## oxygen interstitial close to the amorphous HfO2/amorphous SiO2 interface, 5.3 Å into the amorphous HfO2 from interface 1, bonded to 2 O at charge +2, bonded to 3 Hf at charge -2
HISS results
remark: one site in one model; shallow levels aren't counted; the defect moves or rebonds away from this site
q(EF = E_VBM), a-HfO2: 2 e
thermodynamically stable charge state for EF at the a-HfO2 CBM: -2 e

## an O vacancy with added 2 F near the interface of amorphous HfO2 on amorphous Al2O3, 0.1 Å into the amorphous Al2O3 from interface 1
HISS results
remark: one site in one model; shallow levels aren't counted; includes a wider rearrangement of the stack; its depth differs with its charge
q(EF = E_VBM), a-HfO2: 2 e
thermodynamically stable charge state for EF at the a-HfO2 CBM: 0.00 e